At the GGA-PBEsol level, the (110) surface of InSnI3 (space group C2/m) (17.2 Å film) shows an electron affinity of 3.87 eV.
At the r2SCAN meta-GGA level, the Rb₂PdF₃Cl(110) surface (space group Amm2) (slab thickness = 7.1 Å) shows an electron affinity of 2.91 eV.
According to GGA-PBEsol, the Ag₂PdCoF₆(110) surface (space group P-1) (slab thickness = 6.4 Å) has an electron affinity of 6.66 eV.
At the r2SCAN meta-GGA level, the SrPbSe₂(110) surface (space group P4/mmm) (slab thickness = 18.4 Å) shows an electron affinity of 2.88 eV.
According to HSE06@PBE, the AgF₂H(11-20) surface (space group R-3m) (slab thickness = 5.5 Å) has an electron affinity of 3.46 eV.
At the GGA-PBEsol level, a neutral missing Te atom (site 2 of 2) in a sheet of In₈Te₂Se₃S₃ (32-atom supercell) (remark: doubtful) shows an electron affinity of 4.67 eV.
At the TASK level, the NaCuF₃(100) surface (space group Pnma) (slab thickness = 11.1 Å) shows an electron affinity of 5.41 eV.
At the r2SCAN meta-GGA level, a Fe dopant on a Ga site (next to 1 In, 1 S and 2 Se) in a sheet of InGa₃Se₃S (substituted fraction x = 1/12) shows an electron affinity of 5.04 eV.
According to LAK, the LiCN(110) surface (space group Pnma) (slab thickness = 10.1 Å) has an electron affinity of 1.88 eV.
At the HSE06+D3 level, a freestanding sheet of 4H-AgI (4-layer) shows an electron affinity of 3.62 eV.
According to r2SCAN meta-GGA, the Li₄CaSb₂(11-20) surface (space group R-3m) (slab thickness = 9.3 Å) has an electron affinity of 2.64 eV.
At the GGA-PBEsol level, the Mg₂TaN₃(110) surface (space group C2/c) (slab thickness = 5.0 Å) shows an electron affinity of 2.63 eV.
At the HSE06 hybrid DFT level, the (010) surface of SrHOI (space group Pnma) (8.4 Å film) shows an electron affinity of 1.41 eV.
At the N12 level, a freestanding sheet of WMo₄S₄Se₆ (space group Cm) (2-layer) (remark: doubtful) shows an electron affinity of 4.13 eV.
According to r2SCAN+D3(BJ)-ATM, the ScAsSe(001) surface (space group Pnma) (slab thickness = 9.0 Å) has an electron affinity of 4.51 eV.
According to HISS, the Ga₂AlB₂As₅(010) surface (space group Cm) (slab thickness = 5.6 Å) has an electron affinity of 4.82 eV.
At the HSE06 hybrid DFT level, the SrSn₅Te₆(010) surface (space group C2/m) (slab thickness = 20.2 Å) shows an electron affinity of 4.29 eV.
According to HSEsol, the (100) surface of RbMgMnCl6 (space group C2) (9.8 Å film) has an electron affinity of 6.16 eV.
At the HSE06 hybrid DFT level, the AgSbS₂(010) surface (space group Pnma) (slab thickness = 9.6 Å) shows an electron affinity of 3.85 eV.
At the HSE06 hybrid DFT level, the Bi₂O₂Se(100) surface (space group C2/c) (slab thickness = 16.5 Å) shows an electron affinity of 2.71 eV.
According to r2SCAN meta-GGA, the Rb₂CdSbH(010) surface (space group P2₁/m) (slab thickness = 4.7 Å) has an electron affinity of 1.19 eV.
At the HSE06 hybrid DFT level, the (11-20) surface of In4NP3 (space group P3m1) (4.0 Å film) shows an electron affinity of 3.31 eV.
According to GGA-PBEsol, the (11-20) surface of RbScS2 (space group R-3m) (11.4 Å film) has an electron affinity of 2.53 eV.
At the BEEF-vdW level, the (10-10) surface of 2H-CuAlO2 (space group P63/mmc) (9.9 Å film) shows an electron affinity of 3.58 eV.